{"compound": "HgSnSeTe", "space_group": "R3m", "method": "DFT-HSE06", "DOS within ~0.2 eV of EF [states/eV per atom]": 0.336, "average band velocity magnitude at EF [10⁵ m/s]": 7.294}
{"compound": "NbPd2", "space_group": "Immm", "system": "under uniaxial strain of +3% in the [100] direction, other dimensions fixed", "method": "DFT-r2SCAN", "DOS within ~0.2 eV of EF [states/eV per atom]": 0.609, "average band velocity magnitude at EF [10⁵ m/s]": 5.215, "E(ε) − E(0) [meV/atom]": 11.91, "σ_uniaxial (tensile > 0) [GPa]": 7.674}
{"compound": "NbWMoS6", "space_group": "P3m1", "system": "+3% strain applied along the [11-20] axis", "method": "MS-B86bl", "DOS within ~0.2 eV of EF [states/eV per atom]": 0.291}
{"compound": "Co4CuAl5", "space_group": "R-3m", "system": "+1% isotropic strain within the (0001) plane", "method": "DFT-PBEsol", "DOS within ~0.2 eV of EF [states/eV per atom]": 0.567, "E(ε) − E(0) [meV/atom]": 2.896, "direction-averaged in-plane stress σip (positive for tension) [GPa]": 3.919}
{"compound": "IrPt2Si4", "space_group": "C2/m", "method": "SOGGA", "DOS within ~0.2 eV of EF [states/eV per atom]": 0.248}
{"compound": "W2AlPt", "space_group": "Pmmm", "method": "DFT-r2SCAN", "DOS within ~0.2 eV of EF [states/eV per atom]": 0.467, "average band velocity magnitude at EF [10⁵ m/s]": 3.657}
{"compound": "ScPt2Zn2", "space_group": "P4/mmm", "method": "optB88-vdW+U", "DOS within ~0.2 eV of EF [states/eV per atom]": 0.544}
{"compound": "In4NSb3", "space_group": "I222", "method": "DFT-r2SCAN", "DOS within ~0.2 eV of EF [states/eV per atom]": 0.428}
{"compound": "cubic Laves phase uranium dialuminide", "system": "under uniaxial strain of +3% in the [001] direction, other dimensions fixed", "method": "DFT-r2SCAN", "DOS within ~0.2 eV of EF [states/eV per atom]": 1.463, "spin polarization near the Fermi level [%]": 64.37, "largest on-site spin moment [Bohr magnetons]": 2.577, "E(ε) − E(0) [meV/atom]": 9.344, "σ_uniaxial (tensile > 0) [GPa]": 5.145}
{"compound": "Au5Ge", "space_group": "R32", "method": "DFT-PBEsol", "DOS within ~0.2 eV of EF [states/eV per atom]": 0.286}
{"compound": "C15 yttrium dialuminide", "method": "DFT-r2SCAN", "DOS within ~0.2 eV of EF [states/eV per atom]": 0.573}
{"compound": "Y2OsPt3Si4", "space_group": "P-4m2", "system": "+2.4% isotropic strain within the (001) plane", "method": "DFT-HSE06", "DOS within ~0.2 eV of EF [states/eV per atom]": 0.237, "E(ε) − E(0) [meV/atom]": 16.94, "direction-averaged in-plane stress σip (positive for tension) [GPa]": 6.545}
{"compound": "LuTi2FeN", "space_group": "P4/mmm", "system": "at 3 gigapascals", "method": "revTPSS", "DOS within ~0.2 eV of EF [states/eV per atom]": 0.969, "spin polarization near the Fermi level [%]": -1.83, "largest on-site spin moment [Bohr magnetons]": 2.305}
{"compound": "BaCoSn3", "space_group": "I4mm", "method": "PBEsol+SOC", "DOS within ~0.2 eV of EF [states/eV per atom]": 0.531}
{"compound": "Sn3Ga", "space_group": "Pm-3m", "method": "vdW-DF3-opt1", "DOS within ~0.2 eV of EF [states/eV per atom]": 0.551}
{"compound": "Hf2MoSiC4", "space_group": "P3m1", "method": "AM05", "DOS within ~0.2 eV of EF [states/eV per atom]": 0.357}